| Formula | System | Functional | Remark | Result |
|---|---|---|---|---|
| a-GaZnO (Ga:Zn = 1:2) | Zn atom (bonded to 3 O; to 4 O without the defect; 2.49 Å from the defect) at an O vacancy (charge +2; the missing O was bonded to 1 Ga and 3 Zn; nearest metals Zn at 2.5 Å, Zn at 2.7 Å, Zn at 2.8 Å, Zn at 2.9 Å and Ga at 3.0 Å) | LAK on r²SCAN geometries | such values missed their lab check; a learned potential made the glass; includes a lasting rearrangement of the glass | zinc-67 quadrupolar coupling C_Q 59.5 MHz |
| a-GaZnO (Ga:Zn = 1:5) | Zn atom (bonded to 3 O; to 4 O without the defect; 3.59 Å from the defect) at interstitial H (charge -1; as H on metal; nearest metals Zn at 1.6 Å, Zn at 1.7 Å, Zn at 3.1 Å, Zn at 3.5 Å and Ga at 3.5 Å) | LAK on r²SCAN geometries | such values missed their lab check; a learned potential made the glass; usually not the lowest form at this charge; includes a lasting rearrangement of the glass | zinc-67 quadrupolar coupling C_Q 53.7 MHz |
| amorphous Ga-Zn oxide (Ga:Zn = 1:1) | Zn atom (bonded to 4 O; 3.96 Å from the defect) at an O vacancy (charge 0; the missing O was bonded to 2 Ga and 2 Zn; nearest metals Ga at 1.2 Å, Ga at 1.6 Å, Zn at 2.4 Å, Zn at 2.4 Å and Zn at 3.4 Å) | HSE06 on r²SCAN geometries | such values missed their lab check; a learned potential made the glass | zinc-67 quadrupolar coupling C_Q 29.4 MHz |
| a-InZnO (In:Zn = 1:3) | Zn atom (neighbours O at 1.87, 1.92, 2.03 and 2.48 Å; nearest metal In at 2.77 Å; 2.54 Å from the defect) at an O vacancy (charge +2; the missing O was bonded to 4 Zn; nearest metals Zn at 2.2 Å, Zn at 2.4 Å, Zn at 2.5 Å, Zn at 2.8 Å and Zn at 3.5 Å) | DFT-r2SCAN | such values missed their lab check; a learned potential made the glass; the sign means little, as η is near 1 | zinc-67 quadrupolar coupling C_Q 39.6 MHz; quadrupole asymmetry parameter η 0.85 |
| amorphous Ga-Zn oxide (Ga:Zn = 2:1) | Zn atom (bonded to 4 O; 3.34 Å from the defect) at interstitial H (charge +1; as a hydroxyl; nearest metals Ga at 2.4 Å, Zn at 2.5 Å, Ga at 2.5 Å, Ga at 2.6 Å and Zn at 3.3 Å) | DFT-r2SCAN | such values missed their lab check; a learned potential made the glass; the sign means little, as η is near 1 | zinc-67 quadrupolar coupling C_Q -19.1 MHz; quadrupole asymmetry parameter η 0.94 |
| amorphous In-Zn oxide (In:Zn = 1:5) | Zn atom (bonded to 4 O at 1.93 to 1.99 Å) (the higher in coupling of 2 such), defect-free, quenched sample 4 | r²SCAN with semicore states | such values missed their lab check; a learned potential made the glass | zinc-67 quadrupolar coupling C_Q 13.1 MHz |
| amorphous oxide with a metal composition of In:Ga:Zn = 1:1:2 | Zn atom (with a share of the trapped electrons; neighbours O at 1.97, 2.01 and 2.49 Å; nearest metal Ga at 2.58 Å; 1.67 Å from the defect) at an O vacancy with one H 2.2 Å away (charge -1; as H on metal; the missing O was bonded to 2 Ga and 1 Zn; the metals nearest to the vacant site are Ga at 1.6 Å, Zn at 1.7 Å, Ga at 2.7 Å, Zn at 3.1 Å and Zn at 3.2 Å) | DFT-r2SCAN | such values missed their lab check; a learned potential made the glass; metals trap two of the electrons, and in HSE06 such forms are almost never as stable as charge +1; includes a lasting rearrangement of the glass; the sign means little, as η is near 1 | zinc-67 quadrupolar coupling C_Q 28.8 MHz; quadrupole asymmetry parameter η 0.91 |
| amorphous In-Zn oxide (In:Zn = 1:1) | Zn atom (bonded to 4 O; 2.85 Å from the defect) at an O vacancy (charge +2; the missing O was bonded to 2 In and 2 Zn; nearest metals Zn at 2.4 Å, In at 2.5 Å, Zn at 2.7 Å, In at 2.8 Å and Zn at 2.9 Å) | DFT-r2SCAN | such values missed their lab check; a learned potential made the glass | zinc-67 quadrupolar coupling C_Q 20.7 MHz; quadrupole asymmetry parameter η 0.48 |
| amorphous oxide with a metal composition of In:Ga:Zn = 2:1:1 | Zn atom (bonded to 4 O; to 5 O without the defect; 3.56 Å from the defect) at an O vacancy holding one H (charge -1; as H on metal; the missing O was bonded to 2 In and 1 Ga; nearest metals In at 2.0 Å, In at 2.1 Å, Ga at 2.1 Å, Zn at 2.7 Å and Zn at 3.2 Å) | HSE06 on r²SCAN geometries | such values missed their lab check; a learned potential made the glass; it may ionize in a larger cell; metals trap two of the electrons, and in HSE06 such forms are almost never as stable as charge +1 | zinc-67 quadrupolar coupling C_Q 38.7 MHz |
| amorphous In-Ga-Zn oxide (In:Ga:Zn = 1:4:1) | Zn atom (bonded to 4 O; 3.50 Å from the defect) at an O vacancy holding one H (charge -1; as H on metal; the missing O was bonded to 1 In and 2 Ga; nearest metals In at 1.8 Å, Ga at 1.8 Å, Ga at 2.4 Å, Ga at 3.2 Å and Ga at 3.3 Å) | LAK on r²SCAN geometries | such values missed their lab check; a learned potential made the glass; metals trap two of the electrons, and in HSE06 such forms are almost never as stable as charge +1 | zinc-67 quadrupolar coupling C_Q 22.7 MHz |
| amorphous oxide with a metal composition of In:Ga:Zn = 2:1:3 | Zn atom (bonded to 4 O; 3.47 Å from the defect) at interstitial H (charge -1; as a hydroxyl; nearest metals Zn at 2.5 Å, Ga at 2.7 Å, Zn at 2.7 Å, In at 2.9 Å and In at 2.9 Å) | LAK on r²SCAN geometries | such values missed their lab check; a learned potential made the glass; it may ionize in a larger cell; metals trap two of the electrons, and in HSE06 such forms are almost never as stable as charge +1; includes a lasting rearrangement of the glass | zinc-67 quadrupolar coupling C_Q 29.6 MHz |
| low-density non-crystalline InGaZnO4 (mass density 5.24 g/cm³) | Zn atom (neighbours O at 1.94, 1.95, 2.08 and 2.08 Å; nearest metal Zn at 3.09 Å; 2.57 Å from the defect) at interstitial H (charge +1; as a hydroxyl; nearest metals Zn at 2.5 Å, Zn at 2.6 Å, Ga at 3.3 Å, Zn at 3.4 Å and In at 3.4 Å) | LAK on r²SCAN geometries | such values missed their lab check; a learned potential made the glass; includes a lasting rearrangement of the glass | zinc-67 quadrupolar coupling C_Q 24.5 MHz; quadrupole asymmetry parameter η 0.41 |
| amorphous oxide with a metal composition of In:Ga:Zn = 2:1:2 | Zn atom (bonded to 4 O; 3.04 Å from the defect) at interstitial H (charge -1; as H on metal; nearest metals Zn at 1.6 Å, Ga at 2.9 Å, In at 3.0 Å, Zn at 3.0 Å and In at 3.5 Å) | HSE06 on r²SCAN geometries | such values missed their lab check; a learned potential made the glass; usually not the lowest form at this charge | zinc-67 quadrupolar coupling C_Q -22.3 MHz |
| amorphous oxide with a metal composition of In:Ga:Zn = 1:3:6 | Zn atom (bonded to 4 O at 1.88 to 2.06 Å), pristine structure from quench run 8 | LAK on r²SCAN geometries | such values missed their lab check; a learned potential made the glass; the sign means little, as η is near 1 | zinc-67 quadrupolar coupling C_Q 24.5 MHz |
| amorphous oxide with a metal composition of In:Ga:Zn = 1:2:1 | Zn atom (bonded to 4 O; 3.41 Å from the defect) at an O vacancy holding one H (charge -1; as H on metal; the missing O was bonded to 2 Ga and 1 Zn; nearest metals Ga at 1.4 Å, Ga at 2.1 Å, Zn at 2.6 Å, Ga at 2.9 Å and Ga at 3.1 Å) | LAK on r²SCAN geometries | such values missed their lab check; a learned potential made the glass; it may ionize in a larger cell; metals trap two of the electrons, and in HSE06 such forms are almost never as stable as charge +1 | zinc-67 quadrupolar coupling C_Q -38.0 MHz |
| amorphous oxide with a metal composition of In:Ga:Zn = 3:2:1 | Zn atom (bonded to 4 O at 1.88 to 2.19 Å), pristine structure from quench run 7 | LAK on r²SCAN geometries | such values missed their lab check; a learned potential made the glass | zinc-67 quadrupolar coupling C_Q 32.7 MHz |
| a-InZnO (In:Zn = 2:1) | Zn atom (bonded to 3 O at 1.89 to 1.94 Å), pristine structure from quench run 3 | LAK on r²SCAN geometries | such values missed their lab check; a learned potential made the glass | zinc-67 quadrupolar coupling C_Q 52.0 MHz |
| amorphous In-Zn oxide (In:Zn = 1:2) | Zn atom (bonded to 4 O; to 5 O without the defect; 2.65 Å from the defect) at interstitial H (charge -1; as a hydroxyl; nearest metals Zn at 2.5 Å, Zn at 2.6 Å, Zn at 2.6 Å, In at 2.7 Å and In at 2.7 Å) | LAK on r²SCAN geometries | such values missed their lab check; a learned potential made the glass; it may ionize in a larger cell; metals trap two of the electrons, and in HSE06 such forms are almost never as stable as charge +1; includes a lasting rearrangement of the glass | zinc-67 quadrupolar coupling C_Q 20.5 MHz |
| amorphous oxide with a metal composition of In:Ga:Zn = 5:1:6 | Zn atom (bonded to 4 O at 1.92 to 2.10 Å), pristine structure from quench run 5 | LAK on r²SCAN geometries | such values missed their lab check; a learned potential made the glass | zinc-67 quadrupolar coupling C_Q -25.0 MHz |
| amorphous oxide with a metal composition of In:Ga:Zn = 5:1:3 | Zn atom (bonded to 5 O at 1.89 to 2.32 Å), pristine structure from quench run 5 | r²SCAN with semicore states | such values missed their lab check; a learned potential made the glass | zinc-67 quadrupolar coupling C_Q 26.5 MHz |